- cubic Sc2O3 [Ia-3], N on O's site, net spin 2 μB at charge +3 and 1 μB at charge +2: HISS (remark: one charge is never the lowest (negative U); such values missed their lab check) reorganization energy in charge state +3, from the optimized geometry of charge state +2 1.48 eV, Huang–Rhys factor in charge state +3, starting from the geometry of charge state +2 26, ħΩ (charge +3, +3/+2 configuration coordinate) 54 meV, reorganization energy in charge state +2, from the optimized geometry of charge state +3 1.49 eV, Huang–Rhys factor in charge state +2, starting from the geometry of charge state +3 26, ħΩ (charge +2, +3/+2 configuration coordinate) 53 meV
- HfSiO4 [I41/amd], N on O's site, net spin 1 μB at charge +2 and 0 μB at charge +1, in a metastable form at charge +1: HSE06 (remark: one charge is never the lowest (negative U); the same atoms are lower as another defect; such values missed their lab check) reorganization energy in charge state +2, from the optimized geometry of charge state +1 1.25 eV, Huang–Rhys factor in charge state +2, starting from the geometry of charge state +1 27, ħΩ (charge +2, +2/+1 configuration coordinate) 40 meV, reorganization energy in charge state +1, from the optimized geometry of charge state +2 1.33 eV, Huang–Rhys factor in charge state +1, starting from the geometry of charge state +2 28, ħΩ (charge +1, +2/+1 configuration coordinate) 41 meV
- 3C-silicon carbide, substitutional Cu on the Si site, net spin 3 μB at charge 0 and 2 μB at charge -1: HISS (remark: the spin is unsure; such values missed their lab check) reorganization energy in charge state 0, from the optimized geometry of charge state -1 0.30 eV, Huang–Rhys factor in charge state 0, starting from the geometry of charge state -1 5.5, ħΩ (charge 0, 0/-1 configuration coordinate) 46 meV, reorganization energy in charge state -1, from the optimized geometry of charge state 0 0.30 eV, Huang–Rhys factor in charge state -1, starting from the geometry of charge state 0 5.2, ħΩ (charge -1, 0/-1 configuration coordinate) 48 meV
- α-aluminum oxide, interstitial Cu, net spin 2 μB at charge +3 and 1 μB at charge +2: HISS (remark: such values missed their lab check) reorganization energy in charge state +3, from the optimized geometry of charge state +2 1.29 eV, Huang–Rhys factor in charge state +3, starting from the geometry of charge state +2 17, ħΩ (charge +3, +3/+2 configuration coordinate) 67 meV, reorganization energy in charge state +2, from the optimized geometry of charge state +3 1.39 eV, Huang–Rhys factor in charge state +2, starting from the geometry of charge state +3 18, ħΩ (charge +2, +3/+2 configuration coordinate) 68 meV
- gallium(III) nitride, complex of interstitial Ga and substitutional P on the N site, net spin 1 μB at charge +2 and 0 μB at charge +1: HISS (remark: one charge is never the lowest (negative U); such values missed their lab check) reorganization energy in charge state +2, from the optimized geometry of charge state +1 0.95 eV, Huang–Rhys factor in charge state +2, starting from the geometry of charge state +1 41, ħΩ (charge +2, +2/+1 configuration coordinate) 20 meV, reorganization energy in charge state +1, from the optimized geometry of charge state +2 0.94 eV, Huang–Rhys factor in charge state +1, starting from the geometry of charge state +2 34, ħΩ (charge +1, +2/+1 configuration coordinate) 25 meV
- monoclinic IGZO [P2/m, no. 10], complex of substitutional Sn on the In site and substitutional N on the O site, with its cations ordered, on the In site with 6 O neighbours at a mean 2.19 Å and the O site with 1 Ga + 3 In neighbours at a mean 2.15 Å, net spin 1 μB at charge +3 and 2 μB at charge +2, in a metastable form at charge +2: DD-r²SCAN (remark: it has rearranged away from the named sites; one charge is never the lowest (negative U); the pair isn't bound at some charges; such values missed their lab check) reorganization energy in charge state +3, from the optimized geometry of charge state +2 1.47 eV
- β-gallium(III) oxide, substitutional Re on the Ga site, on the Ga site with 6 O neighbours at a mean 2.00 Å, net spin 1 μB at charge +3 and 2 μB at charge +2: DD-r²SCAN (remark: such values missed their lab check) reorganization energy in charge state +3, from the optimized geometry of charge state +2 1.04 eV, Huang–Rhys factor in charge state +3, starting from the geometry of charge state +2 25, ħΩ (charge +3, +3/+2 configuration coordinate) 36 meV, reorganization energy in charge state +2, from the optimized geometry of charge state +3 1.10 eV, Huang–Rhys factor in charge state +2, starting from the geometry of charge state +3 26, ħΩ (charge +2, +3/+2 configuration coordinate) 36 meV
- BN [F-43m], Cr on B's site, net spin 2 μB at charge +1 and 3 μB at charge 0: DD-r²SCAN (remark: such values missed their lab check) reorganization energy in charge state +1, from the optimized geometry of charge state 0 0.70 eV, Huang–Rhys factor in charge state +1, starting from the geometry of charge state 0 9.9, ħΩ (charge +1, +1/0 configuration coordinate) 62 meV, reorganization energy in charge state 0, from the optimized geometry of charge state +1 0.70 eV, Huang–Rhys factor in charge state 0, starting from the geometry of charge state +1 9.6, ħΩ (charge 0, +1/0 configuration coordinate) 64 meV
- c-boron arsenide, substitutional Bi on the B site: DD-RSH-CAM (remark: unreliable, as a larger cell changes the relaxation energy greatly) reorganisation energy λ for hole capture by a centre of charge 0 0.24 eV, avg. phonon energy (h⁺ capture at q = 0) 28 meV
- sinoite (disilicon dinitride oxide), O on the N site, net spin 0 μB at charge -1 and 1 μB at charge -2, in a metastable form at charge -1: DD-r²SCAN (remark: one charge is never the lowest (negative U); from an extrapolated curve; such values missed their lab check) reorganization energy in charge state -2, from the optimized geometry of charge state -1 2.22 eV, Huang–Rhys factor in charge state -2, starting from the geometry of charge state -1 63
- aluminum nitride, substitutional Cl on the N site, net spin 0 μB at charge +2 and 1 μB at charge +1: HISS (remark: such values missed their lab check) reorganization energy in charge state +2, from the optimized geometry of charge state +1 1.50 eV, Huang–Rhys factor in charge state +2, starting from the geometry of charge state +1 25, ħΩ (charge +2, +2/+1 configuration coordinate) 55 meV, ħΩ (charge +1, +2/+1 configuration coordinate) 59 meV, PL band width W(0 K) for hole capture by the +1 state 0.71 eV
- diamond (carbon), O-vacancy complex, net spin 3 μB at charge -1 and 2 μB at charge -2: r2SCAN (remark: the spin is unsure; such values missed their lab check) reorganization energy in charge state -1, from the optimized geometry of charge state -2 0.22 eV, Huang–Rhys factor in charge state -1, starting from the geometry of charge state -2 3.3, ħΩ (charge -1, -1/-2 configuration coordinate) 69 meV, reorganization energy in charge state -2, from the optimized geometry of charge state -1 0.05 eV, Huang–Rhys factor in charge state -2, starting from the geometry of charge state -1 0.81, ħΩ (charge -2, -1/-2 configuration coordinate) 62 meV
- monoclinic HfO2 [P21/c], Sn on Hf's site next to interstitial H, net spin 1 μB at charge 0 and 0 μB at charge -1, in a metastable form at charge 0: r2SCAN (remark: one charge is never the lowest (negative U); it has rearranged away from the named sites; such values missed their lab check) reorganization energy in charge state 0, from the optimized geometry of charge state -1 1.45 eV, Huang–Rhys factor in charge state 0, starting from the geometry of charge state -1 44, ħΩ (charge 0, 0/-1 configuration coordinate) 28 meV, reorganization energy in charge state -1, from the optimized geometry of charge state 0 1.79 eV, Huang–Rhys factor in charge state -1, starting from the geometry of charge state 0 44, ħΩ (charge -1, 0/-1 configuration coordinate) 37 meV
- rutile (titania), substitutional Re on the Ti site, net spin 0 μB at charge +3 and 1 μB at charge +2: r2SCAN (remark: depends on the cell's size; such values missed their lab check) reorganization energy in charge state +3, from the optimized geometry of charge state +2 0.87 eV, Huang–Rhys factor in charge state +3, starting from the geometry of charge state +2 22, ħΩ (charge +3, +3/+2 configuration coordinate) 32 meV, ħΩ (charge +2, +3/+2 configuration coordinate) 31 meV
- ordered Hf0.5Zr0.5O2 [Pc, no. 7], complex of a vacant O site and substitutional Ga on the Hf site, on the O site with 2 Hf + 1 Zr neighbours at a mean 2.11 Å, net spin 0 μB at charge -1 and 1 μB at charge -2: r2SCAN (remark: such values missed their lab check) reorganization energy in charge state -1, from the optimized geometry of charge state -2 0.84 eV, Huang–Rhys factor in charge state -1, starting from the geometry of charge state -2 29, ħΩ (charge -1, -1/-2 configuration coordinate) 21 meV, ħΩ (charge -2, -1/-2 configuration coordinate) 19 meV
- bixbyite indium(III) oxide, substitutional Ca on the In site, on the In site with 6 O neighbours at a mean 2.18 Å, net spin 1 μB at charge 0 and 0 μB at charge -1: DD-r²SCAN (remark: the same atoms are lower as another defect; from an extrapolated curve; such values missed their lab check) reorganization energy in charge state 0, from the optimized geometry of charge state -1 0.97 eV, Huang–Rhys factor in charge state 0, starting from the geometry of charge state -1 33
- monoclinic zirconium dioxide, substitutional C on the O site, on the O site with 3 Zr neighbours at a mean 2.09 Å, net spin 1 μB at charge +3 and 2 μB at charge +2: DD-r²SCAN (remark: it has rearranged away from the named sites; one charge is never the lowest (negative U); the spin is unsure; such values missed their lab check) reorganization energy in charge state +3, from the optimized geometry of charge state +2 2.08 eV
- zinc(II) oxide, complex of a vacant Zn site and substitutional N on the O site, net spin 2 μB at charge +1 and 1 μB at charge 0, in a metastable form at charge +1: HSE06 (remark: one charge is never the lowest (negative U); such values missed their lab check) reorganization energy in charge state +1, from the optimized geometry of charge state 0 1.31 eV, Huang–Rhys factor in charge state +1, starting from the geometry of charge state 0 43, ħΩ (charge +1, +1/0 configuration coordinate) 28 meV, ħΩ (charge 0, +1/0 configuration coordinate) 33 meV, PL band width W(0 K) for hole capture by the 0 state 0.46 eV
- 2H-tungsten diselenide [P6_3/mmc, no. 194], substitutional Ti on the W site, net spin 1 μB at charge -1 and 0 μB at charge -2: DD-r²SCAN (remark: an unsure charge correction; such values missed their lab check) reorganization energy in charge state -1, from the optimized geometry of charge state -2 0.02 eV, Huang–Rhys factor in charge state -1, starting from the geometry of charge state -2 1.2, ħΩ (charge -1, -1/-2 configuration coordinate) 16 meV, reorganization energy in charge state -2, from the optimized geometry of charge state -1 0.02 eV, Huang–Rhys factor in charge state -2, starting from the geometry of charge state -1 1.2, ħΩ (charge -2, -1/-2 configuration coordinate) 17 meV
- silicon, complex of interstitial C and an Au substitutional, net spin 0 μB at charge -1 and 1 μB at charge -2: DD-r²SCAN (remark: the same atoms are lower as another defect; the spin is unsure; may be a broken-symmetry spin state; such values missed their lab check) reorganization energy in charge state -1, from the optimized geometry of charge state -2 0.10 eV, Huang–Rhys factor in charge state -1, starting from the geometry of charge state -2 4.4, ħΩ (charge -1, -1/-2 configuration coordinate) 21 meV, reorganization energy in charge state -2, from the optimized geometry of charge state -1 0.09 eV, Huang–Rhys factor in charge state -2, starting from the geometry of charge state -1 4.2, ħΩ (charge -2, -1/-2 configuration coordinate) 21 meV
- MgO [Fm-3m], Ge on Mg's site, net spin 0 μB at charge +2 and 1 μB at charge +1: r2SCAN (remark: one charge is never the lowest (negative U); such values missed their lab check) reorganization energy in charge state +2, from the optimized geometry of charge state +1 1.98 eV, Huang–Rhys factor in charge state +2, starting from the geometry of charge state +1 26, ħΩ (charge +2, +2/+1 configuration coordinate) 74 meV, ħΩ (charge +1, +2/+1 configuration coordinate) 67 meV, PL band width W(0 K) for hole capture by the +1 state 0.84 eV